PtPdSe2S2 (P2_1/c)
functional: DFT (LDA)
lowest zone-center optical phonon frequency (negative if imaginary): 10.98 cm⁻¹

In4GaAs4Sb (R3m)
functional: DFT-PBEsol
lowest zone-center optical phonon frequency (negative if imaginary): 29.14 cm⁻¹

Ba2AlAs (Amm2)
functional: DFT-PBE
lowest zone-center optical phonon frequency (negative if imaginary): 65.25 cm⁻¹

Ti3CN2 (P-3m1)
functional: DFT-PBEsol
lowest zone-center optical phonon frequency (negative if imaginary): 181.7 cm⁻¹

RuNiAl3 (I4mm)
functional: PET-OMat-S (machine-learned potential)
lowest zone-center optical phonon frequency (negative if imaginary): 151.8 cm⁻¹

RuNiSi2 (P21)
functional: DFT-PBE
lowest zone-center optical phonon frequency (negative if imaginary): 133.6 cm⁻¹

PtNiGeSi (P2_1/m)
functional: MACE-MPA-0 (machine-learned potential)
lowest zone-center optical phonon frequency (negative if imaginary): 76.43 cm⁻¹

HfTiN (Cmmm)
functional: PET-MAD-S 1.6 (machine-learned potential)
lowest zone-center optical phonon frequency (negative if imaginary): 26.60 cm⁻¹

Bi4S3Te3 (C2/m)
functional: PET-OMAD-S+D3(BJ) (machine-learned potential)
lowest zone-center optical phonon frequency (negative if imaginary): 31.16 cm⁻¹

YScInN3 (I4mm)
functional: DFT-PBE
lowest zone-center optical phonon frequency (negative if imaginary): 96.15 cm⁻¹

GaAlSb2 (Cm)
functional: MACE-MPA-0 (machine-learned potential)
lowest zone-center optical phonon frequency (negative if imaginary): 44.27 cm⁻¹

SnSi2Ge3 (P3m1)
functional: DFT-PBEsol
lowest zone-center optical phonon frequency (negative if imaginary): 48.55 cm⁻¹

VSnH (P-6m2)
functional: DFT-PBEsol
lowest zone-center optical phonon frequency (negative if imaginary): 192.5 cm⁻¹

Fe2InSb (P2_1)
functional: PET-OMat-S (machine-learned potential)
lowest zone-center optical phonon frequency (negative if imaginary): 50.14 cm⁻¹

Pb5S4Se (R-3m)
functional: PET-OMat-S (machine-learned potential)
lowest zone-center optical phonon frequency (negative if imaginary): 27.50 cm⁻¹

ScInO3 (R-3)
functional: SevenNet-l3i5 (machine-learned potential)
lowest zone-center optical phonon frequency (negative if imaginary): 131.7 cm⁻¹

BiNbTe4 (Pmn2_1)
functional: PET-OMAD-S (machine-learned potential)
lowest zone-center optical phonon frequency (negative if imaginary): 21.10 cm⁻¹

Ga5PAs2Sb2 (R3m)
functional: SevenNet-0 (machine-learned potential)
lowest zone-center optical phonon frequency (negative if imaginary): 26.42 cm⁻¹

InGaAlP3 (P3m1)
functional: DFT-PBE
lowest zone-center optical phonon frequency (negative if imaginary): 58.48 cm⁻¹

Sr2AgO4 (I4/mmm)
functional: SevenNet-l3i5 (machine-learned potential)
lowest zone-center optical phonon frequency (negative if imaginary): 62.52 cm⁻¹

beta-Sn3N4 (P63/m)
functional: PET-OMat-S (machine-learned potential)
lowest zone-center optical phonon frequency (negative if imaginary): -146.7 cm⁻¹

ScPdZnAl (F-43m)
functional: PET-OMAD-S (machine-learned potential)
lowest zone-center optical phonon frequency (negative if imaginary): 107.5 cm⁻¹

Co2Cu (P2/m)
functional: EAM (force field)
lowest zone-center optical phonon frequency (negative if imaginary): 106.5 cm⁻¹

WPtPd (Imm2)
functional: DFT-PBEsol
lowest zone-center optical phonon frequency (negative if imaginary): 118.9 cm⁻¹

FePd2Ni4 (C2/m)
functional: PET-OMat-S (machine-learned potential)
lowest zone-center optical phonon frequency (negative if imaginary): 107.2 cm⁻¹

Ta3Ge4Si2 (C2)
functional: PET-OMat-S (machine-learned potential)
lowest zone-center optical phonon frequency (negative if imaginary): 89.31 cm⁻¹

CoPtSi4 (R-3m)
functional: MACE-MPA-0 (machine-learned potential)
lowest zone-center optical phonon frequency (negative if imaginary): 77.43 cm⁻¹

InGaSSe (R3m)
functional: PET-MAD-S 1.6+D3(BJ) (machine-learned potential)
lowest zone-center optical phonon frequency (negative if imaginary): 50.44 cm⁻¹

ScInGaN3 (P3m1)
functional: PET-OMat-S (machine-learned potential)
lowest zone-center optical phonon frequency (negative if imaginary): 98.31 cm⁻¹

Pb3Cd2SeTe4 (R-3m)
functional: MACE-MPA-0 (machine-learned potential)
lowest zone-center optical phonon frequency (negative if imaginary): 22.86 cm⁻¹

ScNbSi2 (Pmn21)
functional: PET-OMat-S (machine-learned potential)
lowest zone-center optical phonon frequency (negative if imaginary): 142.4 cm⁻¹

Mn2Fe2Co (C2/m)
functional: PET-OMat-S (machine-learned potential)
lowest zone-center optical phonon frequency (negative if imaginary): 144.6 cm⁻¹